{"formula": "C7H7LaN2O8", "sg": "P-1", "xc": "r2SCAN+rVV10 shifted to the HSE06 gap", "E_onset (direct absorption, α = 1/μm) [eV]": 4.51, "computed absorption onset relative to the band gap [eV]": 0.10, "E_onset (direct absorption, α = 10/μm) [eV]": 5.11, "direct-transition absorption coefficient α(589 nm) [per μm]": 0.00, "theoretical maximum power conversion efficiency of a 0.5 μm thick solar cell from direct absorption [%]": 0.0}
{"formula": "Pb3I2O6Cl4", "sg": "C2/c", "xc": "r2SCAN shifted to the HSE06 gap", "E_onset (direct absorption, α = 1/μm) [eV]": 4.50, "computed absorption onset relative to the band gap [eV]": 0.12, "E_onset (direct absorption, α = 10/μm) [eV]": 4.68, "direct-transition absorption coefficient α(589 nm) [per μm]": 0.00, "theoretical maximum power conversion efficiency of a 0.5 μm thick solar cell from direct absorption [%]": 0.0}
{"formula": "C3H3F3NNaO3S", "sg": "Pnma", "xc": "r2SCAN+rVV10 shifted to the HSE06 gap", "E_onset (direct absorption, α = 1/μm) [eV]": 7.99, "computed absorption onset relative to the band gap [eV]": 0.23, "E_onset (direct absorption, α = 10/μm) [eV]": 9.11, "direct-transition absorption coefficient α(589 nm) [per μm]": 0.00, "theoretical maximum power conversion efficiency of a 0.5 μm thick solar cell from direct absorption [%]": 0.0}
{"formula": "In3Na3GeO8", "sg": "R-3m", "xc": "r2SCAN shifted to the HSE06 gap", "E_onset (direct absorption, α = 1/μm) [eV]": 4.36, "computed absorption onset relative to the band gap [eV]": 0.61, "E_onset (direct absorption, α = 10/μm) [eV]": 4.85, "direct-transition absorption coefficient α(589 nm) [per μm]": 0.00, "theoretical maximum power conversion efficiency of a 0.5 μm thick solar cell from direct absorption [%]": 0.0}
{"formula": "Cs2RbLaBr6", "sg": "P21/c", "xc": "r2SCAN+rVV10 shifted to the HSE06 gap", "E_onset (direct absorption, α = 1/μm) [eV]": 5.95, "computed absorption onset relative to the band gap [eV]": 0.09, "E_onset (direct absorption, α = 10/μm) [eV]": 6.01, "direct-transition absorption coefficient α(589 nm) [per μm]": 0.00, "theoretical maximum power conversion efficiency of a 0.5 μm thick solar cell from direct absorption [%]": 0.0}
{"formula": "HoNaK2Cl6", "sg": "P21/c", "xc": "r2SCAN+rVV10 shifted to the HSE06 gap", "remark": "4f levels left out", "E_onset (direct absorption, α = 1/μm) [eV]": 7.06, "computed absorption onset relative to the band gap [eV]": 0.03, "E_onset (direct absorption, α = 10/μm) [eV]": 7.14, "direct-transition absorption coefficient α(589 nm) [per μm]": 0.00, "theoretical maximum power conversion efficiency of a 0.5 μm thick solar cell from direct absorption [%]": 0.0}
{"formula": "BaFePO5H", "sg": "P212121", "xc": "r2SCAN+U shifted to the HSE06 gap", "E_onset (direct absorption, α = 1/μm) [eV]": 4.50, "computed absorption onset relative to the band gap [eV]": 0.34, "E_onset (direct absorption, α = 10/μm) [eV]": 6.20, "direct-transition absorption coefficient α(589 nm) [per μm]": 0.00, "theoretical maximum power conversion efficiency of a 0.5 μm thick solar cell from direct absorption [%]": 0.0}
{"formula": "AlPO4", "sg": "Cmcm", "xc": "r2SCAN shifted to the HSE06 gap", "E_onset (direct absorption, α = 1/μm) [eV]": 8.50, "computed absorption onset relative to the band gap [eV]": 1.25, "E_onset (direct absorption, α = 10/μm) [eV]": 9.36, "direct-transition absorption coefficient α(589 nm) [per μm]": 0.00, "theoretical maximum power conversion efficiency of a 0.5 μm thick solar cell from direct absorption [%]": 0.0}
{"formula": "PuP2O6F2", "sg": "C2/m", "xc": "r2SCAN+rVV10 shifted to the HSE06 gap", "E_onset (direct absorption, α = 1/μm) [eV]": 3.46, "computed absorption onset relative to the band gap [eV]": 0.47, "E_onset (direct absorption, α = 10/μm) [eV]": 4.71, "direct-transition absorption coefficient α(589 nm) [per μm]": 0.00, "theoretical maximum power conversion efficiency of a 0.5 μm thick solar cell from direct absorption [%]": 1.2}
{"formula": "VMnO4", "sg": "C2/m", "xc": "r2SCAN+U shifted to the HSE06 gap", "E_onset (direct absorption, α = 1/μm) [eV]": 3.06, "computed absorption onset relative to the band gap [eV]": 0.22, "E_onset (direct absorption, α = 10/μm) [eV]": 3.76, "direct-transition absorption coefficient α(589 nm) [per μm]": 0.00, "theoretical maximum power conversion efficiency of a 0.5 μm thick solar cell from direct absorption [%]": 3.5}
{"formula": "C2H3Cl3", "sg": "P21/c", "xc": "r2SCAN+rVV10 shifted to the HSE06 gap", "E_onset (direct absorption, α = 1/μm) [eV]": 6.71, "computed absorption onset relative to the band gap [eV]": 0.10, "E_onset (direct absorption, α = 10/μm) [eV]": 6.93, "direct-transition absorption coefficient α(589 nm) [per μm]": 0.00, "theoretical maximum power conversion efficiency of a 0.5 μm thick solar cell from direct absorption [%]": 0.0}
{"formula": "BaO3", "sg": "Aea2", "xc": "r2SCAN shifted to the HSE06 gap", "E_onset (direct absorption, α = 1/μm) [eV]": 4.98, "computed absorption onset relative to the band gap [eV]": 0.49, "E_onset (direct absorption, α = 10/μm) [eV]": 5.40, "direct-transition absorption coefficient α(589 nm) [per μm]": 0.00, "theoretical maximum power conversion efficiency of a 0.5 μm thick solar cell from direct absorption [%]": 0.0}
{"formula": "C4H4N8O2", "sg": "P21/c", "xc": "r2SCAN+rVV10 shifted to the HSE06 gap", "E_onset (direct absorption, α = 1/μm) [eV]": 3.44, "computed absorption onset relative to the band gap [eV]": 0.13, "E_onset (direct absorption, α = 10/μm) [eV]": 3.47, "direct-transition absorption coefficient α(589 nm) [per μm]": 0.00, "theoretical maximum power conversion efficiency of a 0.5 μm thick solar cell from direct absorption [%]": 1.4}
{"formula": "GaNaSiS4", "sg": "Cmcm", "xc": "r2SCAN shifted to the HSE06 gap", "E_onset (direct absorption, α = 1/μm) [eV]": 3.58, "computed absorption onset relative to the band gap [eV]": 0.61, "E_onset (direct absorption, α = 10/μm) [eV]": 4.87, "direct-transition absorption coefficient α(589 nm) [per μm]": 0.00, "theoretical maximum power conversion efficiency of a 0.5 μm thick solar cell from direct absorption [%]": 1.0}
{"formula": "CmTaO4", "sg": "C2/c", "xc": "r2SCAN shifted to the HSE06 gap", "E_onset (direct absorption, α = 1/μm) [eV]": 5.55, "computed absorption onset relative to the band gap [eV]": 0.13, "E_onset (direct absorption, α = 10/μm) [eV]": 5.75, "direct-transition absorption coefficient α(589 nm) [per μm]": 0.00, "theoretical maximum power conversion efficiency of a 0.5 μm thick solar cell from direct absorption [%]": 0.0}
{"formula": "RbTlBeCl4", "sg": "P21/m", "xc": "r2SCAN shifted to the HSE06 gap + spin-orbit coupling", "E_onset (direct absorption, α = 1/μm) [eV]": 5.32, "computed absorption onset relative to the band gap [eV]": 0.06, "E_onset (direct absorption, α = 10/μm) [eV]": 5.36, "direct-transition absorption coefficient α(589 nm) [per μm]": 0.00, "theoretical maximum power conversion efficiency of a 0.5 μm thick solar cell from direct absorption [%]": 0.0}
{"formula": "LaTeO4Cl", "sg": "C2/m", "xc": "r2SCAN shifted to the HSE06 gap", "E_onset (direct absorption, α = 1/μm) [eV]": 3.88, "computed absorption onset relative to the band gap [eV]": 0.14, "E_onset (direct absorption, α = 10/μm) [eV]": 4.64, "direct-transition absorption coefficient α(589 nm) [per μm]": 0.00, "theoretical maximum power conversion efficiency of a 0.5 μm thick solar cell from direct absorption [%]": 0.2}
{"formula": "Ca2Cu(AsO4)2·2H2O", "sg": "P21/c", "xc": "r2SCAN shifted to the HSE06 gap", "E_onset (direct absorption, α = 1/μm) [eV]": 4.56, "computed absorption onset relative to the band gap [eV]": 0.13, "E_onset (direct absorption, α = 10/μm) [eV]": 6.11, "direct-transition absorption coefficient α(589 nm) [per μm]": 0.00, "theoretical maximum power conversion efficiency of a 0.5 μm thick solar cell from direct absorption [%]": 0.0}
{"formula": "NdRbCs2F6", "sg": "P21/c", "xc": "r2SCAN shifted to the HSE06 gap", "remark": "4f levels left out", "E_onset (direct absorption, α = 1/μm) [eV]": 8.45, "computed absorption onset relative to the band gap [eV]": 0.14, "E_onset (direct absorption, α = 10/μm) [eV]": 9.52, "direct-transition absorption coefficient α(589 nm) [per μm]": 0.00, "theoretical maximum power conversion efficiency of a 0.5 μm thick solar cell from direct absorption [%]": 0.0}
{"formula": "Cu2As2O7", "sg": "C2/c", "xc": "r2SCAN shifted to the HSE06 gap", "E_onset (direct absorption, α = 1/μm) [eV]": 4.31, "computed absorption onset relative to the band gap [eV]": 0.12, "E_onset (direct absorption, α = 10/μm) [eV]": 4.55, "direct-transition absorption coefficient α(589 nm) [per μm]": 0.00, "theoretical maximum power conversion efficiency of a 0.5 μm thick solar cell from direct absorption [%]": 0.0}
{"formula": "Ni2PbRb3F9", "sg": "P-3m1", "xc": "r2SCAN+U shifted to the HSE06 gap", "E_onset (direct absorption, α = 1/μm) [eV]": 5.71, "computed absorption onset relative to the band gap [eV]": 0.11, "E_onset (direct absorption, α = 10/μm) [eV]": 5.76, "direct-transition absorption coefficient α(589 nm) [per μm]": 0.00, "theoretical maximum power conversion efficiency of a 0.5 μm thick solar cell from direct absorption [%]": 0.0}
{"formula": "TiPb3O5", "sg": "P21", "xc": "r2SCAN shifted to the HSE06 gap", "E_onset (direct absorption, α = 1/μm) [eV]": 3.88, "computed absorption onset relative to the band gap [eV]": 0.32, "E_onset (direct absorption, α = 10/μm) [eV]": 4.12, "direct-transition absorption coefficient α(589 nm) [per μm]": 0.00, "theoretical maximum power conversion efficiency of a 0.5 μm thick solar cell from direct absorption [%]": 0.1}
{"formula": "C7H10AgN3O3", "sg": "P-1", "xc": "r2SCAN+rVV10 shifted to the HSE06 gap", "E_onset (direct absorption, α = 1/μm) [eV]": 3.81, "computed absorption onset relative to the band gap [eV]": 0.09, "E_onset (direct absorption, α = 10/μm) [eV]": 5.39, "direct-transition absorption coefficient α(589 nm) [per μm]": 0.00, "theoretical maximum power conversion efficiency of a 0.5 μm thick solar cell from direct absorption [%]": 0.2}
{"formula": "C14H18ClNO3", "sg": "P-1", "xc": "r2SCAN+rVV10 shifted to the HSE06 gap", "E_onset (direct absorption, α = 1/μm) [eV]": 3.57, "computed absorption onset relative to the band gap [eV]": 0.04, "E_onset (direct absorption, α = 10/μm) [eV]": 4.43, "direct-transition absorption coefficient α(589 nm) [per μm]": 0.00, "theoretical maximum power conversion efficiency of a 0.5 μm thick solar cell from direct absorption [%]": 0.9}